Formula; Space group; System; Theory; Remark; Result
Cs2LiScI6; P-3m1; electrons; r2SCAN+SOC; -; "(PF/τ)_max (300 K) 6.2 ×10¹⁰ W/(m K² s); (PF/τ)_max (600 K) 9.6 ×10¹⁰ W/(m K² s); (PF/τ)_max (900 K) 9.8 ×10¹⁰ W/(m K² s)"
KNaTeO3·3H2O; P31c; electrons; HSE06+SOC; -; "(PF/τ)_max (300 K) 12 ×10¹⁰ W/(m K² s); (PF/τ)_max (600 K) 19 ×10¹⁰ W/(m K² s); (PF/τ)_max (900 K) 21 ×10¹⁰ W/(m K² s)"
CaBiO(CO3)F; Pcca; electrons; HSE06+SOC; -; "(PF/τ)_max (300 K) 4.1 ×10¹⁰ W/(m K² s); (PF/τ)_max (600 K) 11 ×10¹⁰ W/(m K² s); (PF/τ)_max (900 K) 18 ×10¹⁰ W/(m K² s)"
chalcopyrite cadmium germanium arsenide; I-42d; holes; r2SCAN+SOC; The undoped crystal's own electrons and holes change the coefficient by 10 μV/K or more up to 10¹⁹ per cm³ at 600 K and up to 10¹⁹ at 900 K, and the second set's often at heavier doping and lower temperature too. Those values, of which some even have their sign reversed, hang on the gap, and on giving electrons and holes the same relaxation time. r2SCAN usually makes a gap too narrow. HSE06 gives these bands a gap of 0.52 eV; "(PF/τ)_max (300 K) 6.9 ×10¹⁰ W/(m K² s); (PF/τ)_max (600 K) 25 ×10¹⁰ W/(m K² s); (PF/τ)_max (900 K) 47 ×10¹⁰ W/(m K² s)"
ZrTi2Ni9; R-3m; electrons; r2SCAN+SOC; The undoped crystal's own electrons and holes change the coefficient by 10 μV/K or more up to 10²¹ per cm³ at 300 K, up to 10²¹ at 600 K and up to 10²¹ at 900 K, and the second set's often at heavier doping and lower temperature too. Those values, of which some even have their sign reversed, hang on the overlap, and on giving electrons and holes the same relaxation time. HSE06 gives these bands no gap; "(PF/τ)_max (300 K) 1.9 ×10¹⁰ W/(m K² s); (PF/τ)_max (600 K) 1.3 ×10¹⁰ W/(m K² s); (PF/τ)_max (900 K) 0.00041 ×10¹⁰ W/(m K² s)"
Li2CuAs; P6_3/mmc; electrons; r2SCAN+SOC; The undoped crystal's own electrons and holes change the coefficient by 10 μV/K or more up to 10²⁰ per cm³ at 300 K, up to 10²⁰ at 600 K and up to 10²¹ at 900 K, and the second set's often at heavier doping and lower temperature too. Those values, of which some even have their sign reversed, hang on the overlap, and on giving electrons and holes the same relaxation time. r2SCAN can close a real gap. HSE06 gives these bands no gap; "(PF/τ)_max (300 K) 1.2 ×10¹⁰ W/(m K² s); (PF/τ)_max (600 K) 3.0 ×10¹⁰ W/(m K² s); (PF/τ)_max (900 K) 3.6 ×10¹⁰ W/(m K² s)"
HgZnS2; Cm; holes; HSE06+SOC; -; maximum PF/τ at 300 K with a Seebeck coefficient of at least 100 μV/K in magnitude 7.5 ×10¹⁰ W/(m K² s)
BaAg2SiSe4; I-42m; holes; r2SCAN+SOC; The undoped crystal's own electrons and holes change the coefficient by 10 μV/K or more up to 10¹⁸ per cm³ at 900 K, and the second set's often at heavier doping and lower temperature too. Those values hang on the gap, and on giving electrons and holes the same relaxation time. r2SCAN usually makes a gap too narrow. HSE06 gives these bands a gap of 1.21 eV; "maximum PF/τ at 600 K with a Seebeck coefficient of at least 100 μV/K in magnitude 7.5 ×10¹⁰ W/(m K² s); maximum PF/τ at 900 K with a Seebeck coefficient of at least 100 μV/K in magnitude 15 ×10¹⁰ W/(m K² s)"
Ca3Pb; Pm-3m; electrons; HSE06+SOC; -; "(PF/τ)_max (300 K) 3.7 ×10¹⁰ W/(m K² s); (PF/τ)_max (600 K) 13 ×10¹⁰ W/(m K² s); (PF/τ)_max (900 K) 26 ×10¹⁰ W/(m K² s)"
BaAg2SnSeS3; P1; electrons; r2SCAN+SOC; The undoped crystal's own electrons and holes change the coefficient by 10 μV/K or more up to 10¹⁸ per cm³ at 900 K, and the second set's often at heavier doping and lower temperature too. Those values hang on the gap, and on giving electrons and holes the same relaxation time. r2SCAN usually makes a gap too narrow. HSE06 gives these bands a gap of 1.21 eV; "(PF/τ)_max (300 K) 2.3 ×10¹⁰ W/(m K² s); (PF/τ)_max (600 K) 7.1 ×10¹⁰ W/(m K² s); (PF/τ)_max (900 K) 11 ×10¹⁰ W/(m K² s)"
MgZnTe2; Cm; electrons; HSE06+SOC; -; "maximum PF/τ at 300 K with a Seebeck coefficient of at least 100 μV/K in magnitude 1.6 ×10¹⁰ W/(m K² s); maximum PF/τ at 600 K with a Seebeck coefficient of at least 100 μV/K in magnitude 10 ×10¹⁰ W/(m K² s)"
rock-salt dysprosium arsenide; -; electrons; HSE06; -; "(PF/τ)_max (300 K) 2.0 ×10¹⁰ W/(m K² s); (PF/τ)_max (600 K) 7.6 ×10¹⁰ W/(m K² s); (PF/τ)_max (900 K) 16 ×10¹⁰ W/(m K² s)"
MgHgCd2Se4; I-42m; electrons; r2SCAN+SOC; -; "(PF/τ)_max (300 K) 1.3 ×10¹⁰ W/(m K² s); (PF/τ)_max (600 K) 3.7 ×10¹⁰ W/(m K² s); (PF/τ)_max (900 K) 6.6 ×10¹⁰ W/(m K² s)"
LiGaSi; F-43m; electrons; r2SCAN+SOC; The undoped crystal's own electrons and holes change the coefficient by 10 μV/K or more up to 10¹⁹ per cm³ at 600 K and up to 10²⁰ at 900 K, and the second set's often at heavier doping and lower temperature too. Those values, of which some even have their sign reversed, hang on the gap, and on giving electrons and holes the same relaxation time. r2SCAN usually makes a gap too narrow. HSE06 gives these bands a gap of 0.54 eV; maximum PF/τ at 600 K with a Seebeck coefficient of at least 100 μV/K in magnitude 37 ×10¹⁰ W/(m K² s)
EuGe2-type barium disilicide; -; electrons; r2SCAN+SOC; The undoped crystal's own electrons and holes change the coefficient by 10 μV/K or more up to 10²¹ per cm³ at 300 K, up to 10²¹ at 600 K and up to 10²¹ at 900 K, and the second set's often at heavier doping and lower temperature too. Those values hang on the overlap, and on giving electrons and holes the same relaxation time. r2SCAN can close a real gap. HSE06 gives these bands no gap; "(PF/τ)_max (300 K) 0.29 ×10¹⁰ W/(m K² s); (PF/τ)_max (600 K) 1.4 ×10¹⁰ W/(m K² s); (PF/τ)_max (900 K) 3.8 ×10¹⁰ W/(m K² s)"
Ba5As2O2; Ima2; electrons; HSE06+SOC; -; "(PF/τ)_max (300 K) 4.1 ×10¹⁰ W/(m K² s); (PF/τ)_max (600 K) 12 ×10¹⁰ W/(m K² s); (PF/τ)_max (900 K) 20 ×10¹⁰ W/(m K² s)"
Au2AsP2; C2/m; holes; r2SCAN+SOC; The undoped crystal's own electrons and holes change the coefficient by 10 μV/K or more up to 10²⁰ per cm³ at 300 K, up to 10²⁰ at 600 K and up to 10²⁰ at 900 K, and the second set's often at heavier doping and lower temperature too. Those values, of which some even have their sign reversed, hang on the overlap, and on giving electrons and holes the same relaxation time. r2SCAN can close a real gap. HSE06 gives these bands no gap; "(PF/τ)_max (300 K) 9.0 ×10¹⁰ W/(m K² s); (PF/τ)_max (600 K) 22 ×10¹⁰ W/(m K² s); (PF/τ)_max (900 K) 33 ×10¹⁰ W/(m K² s)"
NdOCl; P4/nmm; electrons; r2SCAN+SOC; -; "(PF/τ)_max (300 K) 3.5 ×10¹⁰ W/(m K² s); (PF/τ)_max (600 K) 22 ×10¹⁰ W/(m K² s); (PF/τ)_max (900 K) 40 ×10¹⁰ W/(m K² s)"
Cd2Sn2SbP3; C2; electrons; HSE06+SOC; -; "maximum PF/τ at 600 K with a Seebeck coefficient of at least 100 μV/K in magnitude 2.7 ×10¹⁰ W/(m K² s); maximum PF/τ at 900 K with a Seebeck coefficient of at least 100 μV/K in magnitude 7.2 ×10¹⁰ W/(m K² s)"
Ca2AsI; R-3m; holes; HSE06+SOC; -; "(PF/τ)_max (300 K) 6.2 ×10¹⁰ W/(m K² s); (PF/τ)_max (600 K) 23 ×10¹⁰ W/(m K² s); (PF/τ)_max (900 K) 42 ×10¹⁰ W/(m K² s)"
YBi2O4Cl; P4/mmm; holes; r2SCAN+SOC; -; "(PF/τ)_max (300 K) 11 ×10¹⁰ W/(m K² s); (PF/τ)_max (600 K) 34 ×10¹⁰ W/(m K² s); (PF/τ)_max (900 K) 52 ×10¹⁰ W/(m K² s)"
HgCd3Te4; P-43m; holes; HSE06+SOC; -; "(PF/τ)_max (300 K) 5.4 ×10¹⁰ W/(m K² s); (PF/τ)_max (600 K) 15 ×10¹⁰ W/(m K² s); (PF/τ)_max (900 K) 30 ×10¹⁰ W/(m K² s)"
BaSn2IF5; Pmma; electrons; HSE06+SOC; -; maximum PF/τ at 300 K with a Seebeck coefficient of at least 100 μV/K in magnitude 3.4 ×10¹⁰ W/(m K² s)
YSc(AsO4)2; I-4m2; electrons; r2SCAN+SOC; -; maximum PF/τ at 300 K with a Seebeck coefficient of at least 100 μV/K in magnitude 6.4 ×10¹⁰ W/(m K² s)